Q: What does r2SCAN ΔSCF on r2SCAN+rVV10 geometries give for a C atom (in a molecule with no bond to the surface; bonded to 3 H and C; one of 3 alike) of intact adsorbed dicobalt hexacarbonyl tert-butylacetylene on amorphous SiO2 with 4.1 Si-CH3 per nm² (coverage 0.69 per nm²) (remark: not checked against measurements; one small patch, and a learned potential made the glass)?
A: The core-level C 1s binding-energy shift (relative to C bonded to 3 H and C in gaseous CCTBA) is -1.10 eV, the initial-state part of the C 1s shift (relative to C bonded to 3 H and C in gaseous CCTBA) is -0.51 eV and the final-state (screening) part of the C 1s shift (relative to C bonded to 3 H and C in gaseous CCTBA) is -0.59 eV.

Task: estimate the r2SCAN ΔSCF on r2SCAN+rVV10 geometries result for a C atom (bonded to 3 H and C) of intact adsorbed SiMe3(OEt) on amorphous HfO$_2$ surface at a coverage of 6.7 OH per nm² (adsorbed at a surface density of 0.84 × 10¹⁴ per cm²) (remark: not checked against measurements; one small patch, and a learned potential made the glass).
Answer: core-level C 1s binding-energy shift (relative to C bonded to 3 H and C in gaseous SiMe3(OEt)) -0.76 eV, initial-state part of the C 1s shift (relative to C bonded to 3 H and C in gaseous SiMe3(OEt)) 0.59 eV and final-state (screening) part of the C 1s shift (relative to C bonded to 3 H and C in gaseous SiMe3(OEt)) -1.35 eV

Q: What does r2SCAN ΔSCF on r2SCAN+rVV10 geometries give for a C atom (in C2H5; bonded to 2 H and C, and to 3 Mo of the surface) of reacted AlEt3 (split into C4H10Al (on Mo) and C2H5 (on Mo)) on bare Mo(110) slab (adsorbed at a surface density of 0.89 × 10¹⁴ per cm²) (remark: not checked against measurements; other products may be lower)?
A: The core-level C 1s binding-energy shift (relative to C bonded to 2 H, C and Al in gaseous AlEt3, after adding the adsorbate-free surface's work function) is 0.00 eV, the initial-state part of the C 1s shift (relative to C bonded to 2 H, C and Al in gaseous AlEt3, after adding the adsorbate-free surface's work function) is 3.14 eV and the final-state (screening) part of the C 1s shift (relative to C bonded to 2 H, C and Al in gaseous AlEt3, after adding the adsorbate-free surface's work function) is -3.14 eV.

Q: What does r2SCAN ΔSCF on r2SCAN+rVV10 geometries give for a C atom (in C4H11NSi; bonded to 3 H and C; C-C 1.51 Å) of reacted SiH3(NEt2) (split into C4H11NSi (on Al and Ru) and 2 × H (on Ru)) on bare RuAl(110) (coverage 1.00 per nm²) (remark: not checked against measurements; other products may be lower)?
A: The core-level C 1s binding-energy shift (relative to C bonded to 3 H and C in gaseous SiH3(NEt2), after adding the adsorbate-free surface's work function) is -1.18 eV, the initial-state part of the C 1s shift (relative to C bonded to 3 H and C in gaseous SiH3(NEt2), after adding the adsorbate-free surface's work function) is 1.43 eV and the final-state (screening) part of the C 1s shift (relative to C bonded to 3 H and C in gaseous SiH3(NEt2), after adding the adsorbate-free surface's work function) is -2.61 eV.

Task: estimate the PBEsol ΔSCF on r2SCAN+rVV10 geometries result for a C atom (bonded to 3 H and C) of intact adsorbed Pt(MeCp)Me3 on bare (100)-oriented silicon surface with asymmetric dimers in a primitive (2×2) pattern (adsorbed at a surface density of 0.85 × 10¹⁴ per cm²) (remark: not checked against measurements; partly dissociated, with a bond stretched by over 18%; at best metastable, as a reacted form is lower).
Answer: core-level C 1s binding-energy shift (relative to C bonded to 3 H and C in gaseous Pt(MeCp)Me3) -0.71 eV

Task: estimate the HSE06 ΔSCF on r2SCAN+rVV10 geometries result for a C atom (in C2H5S; bonded to 2 H, C and S) of reacted EtSH (split into C2H5S (on La) and H (on O)) on hexagonal La$_2$O$_3$(0001) hydroxylated to 10.0 OH groups/nm² (adsorbed at a surface density of 0.83 × 10¹⁴ per cm²) (remark: not checked against measurements; one of several forms of this termination; the surface is metastable, as it has a lower form; other products may be lower; a little less sure, as it converged slowly).
Answer: core-level C 1s binding-energy shift (relative to C bonded to 2 H, C and S in gaseous EtSH) -2.46 eV

Q: What does r2SCAN ΔSCF on r2SCAN+rVV10 geometries give for a C atom (bonded to 3 H and C; one of 4 alike) of intact adsorbed SiH2(NEt2)2 on bare α-Al2O3(0001) (coverage 0.73 per nm²) (remark: not checked against measurements; partly dissociated, with a bond stretched by over 18%)?
A: The core-level C 1s binding-energy shift (relative to C bonded to 3 H and C in gaseous SiH2(NEt2)2) is -0.47 eV, the initial-state part of the C 1s shift (relative to C bonded to 3 H and C in gaseous SiH2(NEt2)2) is 0.30 eV and the final-state (screening) part of the C 1s shift (relative to C bonded to 3 H and C in gaseous SiH2(NEt2)2) is -0.77 eV.

Task: estimate the RPBE ΔSCF on r2SCAN+rVV10 geometries result for a C atom (in C5H7O; bonded to H and 2 C) of reacted acetylacetone (enol) (split into C5H7O (on Ta) and OH (on Ta)) on distorted cubic TaN(100) without adsorbates (adsorbed at a surface density of 0.65 × 10¹⁴ per cm²) (remark: not checked against measurements; the thin slab distorts; the surface is metastable, as it has a lower form; the slab is probably too thin, so it may be 0.4 eV off; other products may be lower).
Answer: core-level C 1s binding-energy shift (relative to C bonded to H and 2 C in gaseous Hacac, after adding the adsorbate-free surface's work function) -3.00 eV

Task: estimate the PBEsol ΔSCF on r2SCAN+rVV10 geometries result for a C atom (in C4H10Ga; bonded to 2 H, C and Ga; one of 2 alike) of reacted GaEt3 (split into C4H10Ga (on Al and Ni) and C2H5 (on Al and Ni)) on clean NiAl(110) (adsorbed at a surface density of 1.08 × 10¹⁴ per cm²) (remark: not checked against measurements; other products may be lower).
Answer: core-level C 1s binding-energy shift (relative to C bonded to 2 H, C and Ga in gaseous GaEt3, after adding the adsorbate-free surface's work function) -1.28 eV

Task: estimate the HSE06 ΔSCF on r2SCAN+rVV10 geometries result for a C atom (in C2H5Zn; bonded to 2 H, C and Zn) of the adsorbed product of the step N-H* + ZnEt2 → N-ZnEt* + C2H6 on β-Si3N4(0001) with 6.0 NH2 and 6.0 NH per nm² (coverage 0.67 per nm²) (remark: not checked against measurements; the product may have lower forms).
Answer: core-level C 1s binding-energy shift (relative to C bonded to 2 H, C and Zn in gaseous ZnEt2) -2.02 eV

Q: What does r2SCAN ΔSCF on r2SCAN+rVV10 geometries give for a C atom (bonded to H, 2 C and Ru; C-C 1.41 Å, C-Ru 2.25 Å; one of 6 alike) of intact adsorbed (benzene)(1,3-cyclohexadiene)ruthenium on (0001) face of ruthenium with 25% of its hcp hollows filled by oxygen in a 2×2 superstructure (adsorbed at a surface density of 0.99 × 10¹⁴ per cm²) (remark: not checked against measurements)?
A: The core-level C 1s binding-energy shift (relative to C bonded to H, 2 C and Ru in gaseous Ru(C6H6)(chd), 1.41, 1.42 and 2.24 Å from its heavy neighbours, after adding the adsorbate-free surface's work function) is -0.06 eV, the initial-state part of the C 1s shift (relative to C bonded to H, 2 C and Ru in gaseous Ru(C6H6)(chd), 1.41, 1.42 and 2.24 Å from its heavy neighbours, after adding the adsorbate-free surface's work function) is 1.33 eV and the final-state (screening) part of the C 1s shift (relative to C bonded to H, 2 C and Ru in gaseous Ru(C6H6)(chd), 1.41, 1.42 and 2.24 Å from its heavy neighbours, after adding the adsorbate-free surface's work function) is -1.39 eV.

Q: What does PBEsol ΔSCF on HSE06 geometries give for a C atom (bonded to 4 Si at 1.86 to 1.90 Å; 3.1 Å from the defect's centre; 6.4 Å into the 4H-SiC from the interface at the Si face (0001) of 4H-SiC) at Si on C's site (charge 0; 6.4 Å into the 4H-SiC from the interface at the Si face (0001) of 4H-SiC) in a stack of SiO$_2$/4H-SiC structure with polar interfaces (remark: atoms' shifts narrowly missed their lab check; one small model of the interface)?
A: The shift in the carbon 1s core-electron binding energy from its mean inside the pristine 4H-SiC is -0.03 eV, the C 1s core-level shift in the initial-state approximation, relative to the average for atoms inside the 4H-SiC in the absence of the defect is 0.03 eV and the screening contribution to the C 1s binding-energy shift, referenced to the average peak position inside the 4H-SiC without the defect is -0.06 eV.

Q: What does RPBE ΔSCF on r2SCAN+rVV10 geometries give for a C atom (bonded to H and 2 C, and to Ti of the surface; one of 2 alike) of intact adsorbed thiophene on clean TiN(100) (adsorbed at a surface density of 0.86 × 10¹⁴ per cm²) (remark: not checked against measurements)?
A: The core-level C 1s binding-energy shift (relative to C bonded to H and 2 C in gaseous thiophene, after adding the adsorbate-free surface's work function) is -3.21 eV.

Q: What does PBEsol ΔSCF on r2SCAN+rVV10 geometries give for a C atom (bonded to O and 2 C, and to Si of the surface) of intact adsorbed hexafluoroacetylacetone (enol) on (111)-oriented CoSi$_2$ with a bare surface ending in the atomic planes Si, Co, Si (adsorbed at a surface density of 0.91 × 10¹⁴ per cm²) (remark: not checked against measurements)?
A: The core-level C 1s binding-energy shift (relative to C bonded to O and 2 C in gaseous Hhfac, 1.31, 1.36 and 1.52 Å from its heavy neighbours, after adding the adsorbate-free surface's work function) is -3.39 eV.

Q: What does PBEsol ΔSCF on r2SCAN+rVV10 geometries give for a C atom (in C3H7Si; bonded to 3 H and C) of reacted Si(nPr)Cl3 (split into C3H7Si (on W) and 3 × Cl (on W)) on bare W(110) slab (adsorbed at a surface density of 0.88 × 10¹⁴ per cm²) (remark: not checked against measurements; other products may be lower; a charge-transfer final state, so the main line may lie higher)?
A: The core-level C 1s binding-energy shift (relative to C bonded to 3 H and C in gaseous Si(nPr)Cl3, after adding the adsorbate-free surface's work function) is -1.39 eV.

Task: estimate the r2SCAN ΔSCF on r2SCAN+rVV10 geometries result for a C atom (bonded to 2 H, C and S) of intact adsorbed BuSH on bare Cu(111) slab (adsorbed at a surface density of 1.14 × 10¹⁴ per cm²) (remark: not checked against measurements).
Answer: core-level C 1s binding-energy shift (relative to C bonded to 2 H, C and S in gaseous BuSH, after adding the adsorbate-free surface's work function) -1.07 eV, initial-state part of the C 1s shift (relative to C bonded to 2 H, C and S in gaseous BuSH, after adding the adsorbate-free surface's work function) 1.34 eV and final-state (screening) part of the C 1s shift (relative to C bonded to 2 H, C and S in gaseous BuSH, after adding the adsorbate-free surface's work function) -2.41 eV

Task: estimate the r2SCAN ΔSCF result for a vacancy of C next to a vacancy of C in 4H-SiC (P63mc) (4H polytype, charge +2, on the C site with 4 Si at 1.89 Å and the C site with 4 Si at 1.88 to 1.90 Å, atom: C with 4 Si at 1.84 to 1.91 Å, 3.1 Å from the defect) (remark: such values missed their lab check).
Answer: C 1s XPS chemical shift vs. the equivalent site in the defect-free crystal 1.00 eV, C 1s XPS chemical shift vs. the mean of all carbon sites in the defect-free crystal 0.98 eV, C 1s BE shift due to initial-state effects, relative to the same lattice site in the pristine bulk 1.19 eV and core-hole screening component of the carbon 1s XPS chemical shift vs. the same crystallographic site in the defect-free crystal -0.19 eV

Task: estimate the PBEsol ΔSCF on r2SCAN+rVV10 geometries result for a C atom (bonded to H, O and 2 C) of intact adsorbed iPrOH on Ir(111), with a quarter layer of O in fcc hollows (2×2) (coverage 0.98 per nm²) (remark: not checked against measurements).
Answer: core-level C 1s binding-energy shift (relative to C bonded to H, O and 2 C in gaseous iPrOH, after adding the adsorbate-free surface's work function) -0.47 eV

Q: What does RPBE ΔSCF on r2SCAN+rVV10 geometries give for a C atom (bonded to O and Mo, and to Ni of the surface) of intact adsorbed Mo(CO)6 on clean NiSi(010) surface (indexed in Pnma with b as the shortest axis) (adsorbed at a surface density of 0.89 × 10¹⁴ per cm²) (remark: not checked against measurements; the thin slab distorts; the surface is metastable, as it has a lower form; at best metastable, as a reacted form is lower; a bond of the surface opens)?
A: The chemical shift ΔE$_b$ of the C 1s photoelectron line after adding the work function of the surface without adsorbates, taking C attached to O and Mo in gas-phase Mo hexacarbonyl as zero is -3.27 eV.

Q: What does RPBE ΔSCF on r2SCAN+rVV10 geometries give for a C atom (bonded to 2 H and 2 C; one of 2 alike) of intact adsorbed Ru(EtCp)2 on bare Rh(111) slab (adsorbed at a surface density of 1.01 × 10¹⁴ per cm²) (remark: not checked against measurements; partly dissociated, with a bond stretched by over 18%)?
A: The core-level C 1s binding-energy shift (relative to C bonded to 2 H and 2 C in gaseous Ru(EtCp)2, after adding the adsorbate-free surface's work function) is -0.46 eV.

Q: What does PBEsol ΔSCF on r2SCAN+rVV10 geometries give for a C atom (bonded to 2 H and C, and to O of the surface) of intact adsorbed C2H4 on bare a-InGaZnO$_4$ (adsorbed at a surface density of 0.86 × 10¹⁴ per cm²) (remark: not checked against measurements; one small patch, and a learned potential made the glass; a bond of the surface opens)?
A: The C 1s XPS chemical shift referenced to the C atom bonded to C and 2 H in the free C$_2$H$_4$ molecule is 0.64 eV.

Q: What does r2SCAN ΔSCF give for a fluorine substitutional on oxygen paired with a carbon substitutional on oxygen in monoclinic gallium oxide (charge -1, on the O site with 4 Ga at 1.87 to 2.07 Å and the O site with 3 Ga at 1.84 to 1.94 Å, atom: C with 4 Ga at 1.89 to 1.94 Å, part of the defect) (remark: such values missed their lab check; less sure, as charge may have moved towards the hole)?
A: The C 1s binding energy minus that of interstitial carbon in charge state +4 is -11.28 eV and the final-state component of the C 1s CLS (vs. C_i with q = +4) is -1.23 eV.